Simulation summary

With GGA-PBEsol, we obtain for CsKNiF6 in F-43m an electron effective mass of 3.63 electron masses.